Computed values

According to DFT-r2SCAN, F substituting for O in Hf3O in R-3c (1 in 8) has a density of states within about 0.4 eV of the Fermi level of 0.419 states/eV per atom.

At the DFT-PBEsol level, the (010) face of titanium monosilicide in #65 (16.4 Å slab) shows a density of states within about 0.2 eV of the Fermi level of 0.649 states/eV per atom.

According to DFT-PBEsol, the (11-20) face of ordered Ga0.5Al0.5P0.5Sb0.5 in #156 (4.1 Å slab) has a surface energy of 0.5 J/m².

At the DFT-PBEsol level, PrSbTe in #129 shows a density of states within about 0.2 eV of the Fermi level of 2.648 states/eV per atom, a spin polarisation near the Fermi level of 92.13 % and a largest spin moment on one atom of 1.880 μB.

According to DFT-PBEsol, ordered Sn0.5Ge0.25Si0.25O2 in #47 has a volume of 10 Å³ per atom.

At the DFT-PBE level, an In dopant on an Ir site (site 1 of 3) in Ir6Pt in #166 (with 4.17% indium) shows a density of states within about 0.4 eV of the Fermi level of 1.060 states/eV per atom.

At the HSE06@PBE level, a sheet of Pd3P2S8 in P-3m1 (2 layers) shows an electron affinity of 4.5 eV.

According to PBE0@PBE, yttrium oxychloride in #129 has a calculated widest gap near the Fermi level of 7.181 eV and a calculated gap between filled and empty levels of 7.181 eV.

At the rev-vdW-DF2 level, a 2D sheet of 2H-tungsten ditelluride in #194 (1L) shows a hole mass (harmonic mean over directions) of 0.427 m_e.

According to DFT-PBE, W2S3Te in Pmn21 (remark: doubtful: it includes the strain energy of another functional's geometry) has an energy of formation of -0.6 eV per atom.

According to DFT-PBE, ordered Al1.5In0.5O3 in #146 has a bulk modulus of 200 GPa.

At the DFT-PBEsol level, a Sb dopant on a Ti site in dolomite-type B2BaO6Ti (site fraction 1/4) shows a substitution energy of 6.6 eV.